First-principles data

formula	space group	functional	C11 [GPa]	C12 [GPa]	C13 [GPa]	C33 [GPa]	C44 [GPa]	C14 [GPa]
La6Al2SiS14	P3	DFT-r2SCAN	112	40.3	45.2	80.7	34.4	2.2